1. CuAu-I Ga₀.₅Al₀.₅As, Mn substituting for Ga, an ordered alloy: DD-RSH-CAM (remark: this method missed its lab check) highest thermodynamically stable charge state 0.00 e, lowest stable net charge -1 e
2. Ta₃N₅ in Cmcm, Cl substituting for N, on the 8f site with 3 Ta neighbours at a mean 2.01 Å: DD-RSH-CAM (remark: a further charge may be stable) highest thermodynamically stable charge state 2 e, lowest stable net charge 0.00 e
3. In3AlAs4 in P-43m, interstitial Co, an ordered alloy: r2SCAN+rVV10 with HSE06 band edges (remark: a lower state may be missing; a charge may not be stable; a further charge may be stable) highest thermodynamically stable charge state 2 e
4. ceria (CeO₂) in Fm-3m, N interstitial defect: DD-RSH-CAM (remark: a lower state may be missing; a further charge may be stable; this method missed its lab check) highest thermodynamically stable charge state 3 e